Computed values

We ran SevenNet-l3i5 (machine-learned potential) on ZrMo2SiC4 (P3m1) (remark: doubtful: it relaxed to a cell whose proportions differ from the given one's by over 8%) and found that its cell volume per atom is 13.1 A^3/atom.